* MgO (space group Fm-3m), Al on Mg's site next to Ti on Mg's site, charge 0, spin 3/2, about C2v symmetry, nucleus: Mg with 6 O at 2.09 to 2.33 Å, 2.95 Å from the atom with the most spin, mean of 2 alike: PBEsol on HSE06 geometries (remark: not a gapped ground state in this method) C_Q(²⁵Mg) 5.93 MHz, net spin within the atom's Voronoi cell 0.035 electrons
* alpha-Al2O3 (space group R-3c), Ga on Al's site next to Mg on Al's site, charge +2, spin 3/2, about C1 symmetry, nucleus: Mg with 6 O at 1.89 to 2.22 Å, part of the defect, 3.25 Å from the atom with the most spin: r²SCAN on HSE06 geometries C_Q(²⁵Mg) 15.0 MHz, net spin within the atom's Voronoi cell -0.002 electrons